* In2GaAlS6 [Cm, No. 8]: GGA-PBEsol E_form -0.7 eV atom⁻¹